Crystal & Space group & Case & Method & Remark & Substitutional energy [eV] \\
\hline
orthorhombic Ti$_4$Ru$_3$Cu & #47 & Sc-on-Ti substitution (next to 4 Cu and 4 Ru), site fraction 1/16 & PET-MAD-S 1.6 (machine-learned potential) & - & -0.2 \\
trigonal ZrNb$_2$WN$_4$ & #156 & Ta-on-Nb substitution (site 1 of 2), site fraction 1/8 & PET-OMat-S (machine-learned potential) & - & -0.1 \\
tetragonal CaBiO$_2$I & #107 & Y-on-Ca substitution, site fraction 1/5 & GGA-PBEsol & - & -0.4 \\
In$_3$SeF$_7$ & - & O-on-F substitution (site 1 of 3) in a sheet, site fraction 1/21 & HSE & - & 3.6 \\
1T-titanium(IV) sulfide & #164 & I-on-S substitution, site fraction 1/18 & HSE06+D3(BJ) & doubtful: it includes the strain energy of another functional's geometry & 0.7 \\
Zn3Ga5 & R-3m & Ag substituting for Zn, 1 in 12 & r²SCAN & - & -0.1 \\
rocksalt hafnium monocarbide & #225 & Re-on-Hf substitution, site fraction 1/16 & optB88-vdW & doubtful: it includes the strain energy of another functional's geometry & 3.4 \\
tetragonal Ta$_3$W$_2$Fe & #123 & Cu-on-Fe substitution, site fraction 1/4 & r²SCAN & - & 0.6 \\
trigonal W$_2$S$_2$SeTe & #156 & As-on-Te substitution (site 2 of 2), site fraction 1/6 & GGA-PBEsol & doubtful: it includes the strain energy of another functional's geometry & 0.0 \\
monoclinic MgFeF$_4$ & #15 & O-on-F substitution (next to 1 Fe and 2 Mg), site fraction 1/16 & r2SCAN+rVV10 & doubtful: it includes the strain energy of another functional's geometry & 1.5 \\
15R-silicon carbide & #160 & Mg-on-Si substitution (site 4 of 5), site fraction 1/35 & PET-OMat-S+D3(BJ) (machine-learned potential) & - & 4.1 \\
chalcopyrite zinc silicon arsenide & - & Hg-on-Zn substitution, site fraction 1/16 & optB86b-vdW & doubtful: it includes the strain energy of another functional's geometry & 1.0 \\